## GeSi (P3m1, No. 156), uniaxially strained by +3.6% along [11-20]
PBE0 results
computed band gap: 1.2 eV
observed: Si0.5Ge0.5 (alloy, amorphous): optical gap 1.43 eV (film, hydrogenated a-Si,Ge:H, about 50 at.% Ge, magnetron sputtered, Tauc plot)

## Sn2GeSe6 (P-31m), at 4.5 GPa
DFT-LDA results
computed band gap: 0.0 eV

## GeN8Si5 (I-4, No. 82), (001) biaxial strain, ε = +0.8%
GFN1-xTB (tight binding) results
computed band gap: 3.7 eV

## AlGa3N4 (Cm, No. 8), Cm ordered phase, 33% dissimilar pairs
PBE0@PBE results
computed band gap: 4.0 eV
observed: Al0.25Ga0.75N (alloy, amorphous): optical gap 4.1 eV (film, from transmission cutoff near 300 nm, UV-visible transmission)

## C2MoReSe2 (P2/m, No. 10), cell parameters taken from MoCrC2Se2
r2SCAN meta-GGA results
computed band gap: 0.0 eV

## P2Pd (C2/c, No. 15)
HSE06 hybrid DFT results
remark: doubtful
computed band gap: 1.1 eV
observed: band gap 0.65 eV

## Li2SbOF5 (P31), -1.6% biaxial strain in the (0001) plane
PW91 results
computed band gap: 2.4 eV

## Cd2HgS2Se (P3m1, No. 156), pressure: 0.5 GPa
HSE06@PBE results
computed band gap: 1.0 eV

## antiperovskite Co3GaN
LAK results
computed band gap: 0.0 eV

## B3 AlAs
B3PW91 results
computed band gap: 2.7 eV
observed: band gap 2.16 eV (cubic, indirect)

## Ca5Ga2As6 (Pbam), at 1 GPa
HSE06@PBE results
computed band gap: 0.7 eV

## MgSe4Zn3 (P3m1, No. 156), (0001) biaxial strain, ε = +1.5%
DFT-LDA results
computed band gap: 1.3 eV

## GaPbTe (R-3m, No. 166)
vdW-DF-cx results
computed band gap: 0.0 eV

## AuCs2I6Tl (P4/mmm, No. 123)
r2SCAN+D4 results
computed band gap: 0.0 eV

## SnSi4Ge5 (I-4), +1% uniaxial strain along [001], other dimensions held
HSE06@PBE results
computed band gap: 1.0 eV

## NaCl-type MgSe, (111) biaxial strain, ε = +2.4%
GW (G0W0@PBE) results
computed band gap: 2.7 eV
observed: unstrained MgSe (zincblende, F-43m): band gap 4.0 eV